Calculated properties

When a (110) film of ScAuAgGa (about 9 Å thick, with Cu for the outermost Ag) is calculated with GGA-PBEsol, the computed Eg is 0.00 eV.
When Ca3Ta3WN7Cl (#8) (near pair) is calculated with r2SCAN meta-GGA (remark: doubtful: the cells may differ in a second way, such as a distortion that only some of them made, so their differences needn't come from the stated change), the binding energy Eb of the defect pair (negative for attraction) is -3.792 eV.
We ran vdW-DF3-opt1 on N(O) (next to 1 Cu) in Ba2CuO3 (#71) (6.67% N doping) and found that its density of states within about 0.4 eV of the Fermi energy is 0.226 states/eV per atom.
We ran rVV10 on ScSe5 (#63) and found that its atomic volume is 26.6 Å3/atom.
When MgZn3O4(010) (#63) (slab thickness = 7.8 Å) is calculated with r2SCAN+rVV10, the electron affinity is 4.49 eV.
We ran PET-OMat-S (machine-learned potential) on a neutral Ta interstitial in TaNbInC (P-6m2) (32-atom cell, from the pure elements) and found that its E_form is 6.24 eV.
We ran r2SCAN meta-GGA on V(Ga)× (site 2 of 6) in Ga8N7P (#8) (32-atom supercell) and found that its average outward breathing displacement of the defect's nearest neighbours is -0.208 Å and its maximum displacement of a host atom from its unrelaxed position is 1.248 Å.
When the (001) surface of Ba2PdO3 (Immm) (19.8 Å film) is calculated with DFT-LDA, the computed Eg is 0.00 eV.
When WCo4Rh4 (#8) is calculated with r2SCAN+rVV10, the density of states within about 0.4 eV of the Fermi energy is 0.914 states/eV per atom, the DOS spin polarization near EF is -48.05 % and the highest spin magnetic moment among all atomic sites is 2.044 μB.
We ran r2SCAN+rVV10 on P(Te) (site 4 of 4) in Ta2NbMoTe8 (#44) (6.25% P doping) and found that its cell parameter a is 3.659 Å, its lattice constant b is 27.15 Å, its c is 6.316 Å, its mean dopant–neighbour distance over the 3 closest atoms is 2.423 Å and its relative variation of the volume per atom is -1.460 %.
When Cs2SiH6(110) (#225) (slab thickness = 11.8 Å) is calculated with HSE06 hybrid DFT, the surface energy is 0.17 J/m2.
When La8As4SbP3 (I4/mmm) is calculated with r2SCAN meta-GGA, the ΔEf is -1.79 eV/atom.
We ran HSE06 hybrid DFT on the (11-20) surface of HfTaNb (P3m1) (11.7 Å film) and found that its density of states within about 0.2 eV of the Fermi energy is 0.991 states/eV per atom.
We ran HISS on CoPt2Ni3(010) (#8) (slab thickness = 7.9 Å) (remark: doubtful: it includes the strain energy of another functional's geometry) and found that its surface energy is 1.92 J/m2.
We ran HSE06 hybrid DFT on Sn(i)× in Ag2SnSiTe4 (#42) (32-atom supercell, referenced to the pure elements) (remark: doubtful: it includes the strain energy of another functional's geometry) and found that its E_form is 1.27 eV.
We ran r2SCAN+rVV10 on the (110) surface of ZrNi5Al4 (P4/mmm) (4.1 Å film) and found that its surface energy is 1.88 J/m2.